Calculated properties

alpha-cristobalite SiO$_{2}$ (101) surface carrying 4.9 × 10¹⁴ single silanols/cm², band of the Si-O stretch of OH bonded to Si (mixed with the bend of OH bonded to Si; motion of the slab's own bonds; the higher in wavenumber of 2 such; 2 modes per cell) at the reacting site after the step O-H* + Hf(MeCp)2Me(OMe) → O-Hf(MeCp)2Me* + MeOH, cell area 1.6 nm² / r2SCAN+rVV10 (remark: not checked against measurements; the product may have lower forms) / infrared intensity (per cell, field normal to the surface) 12 km/mol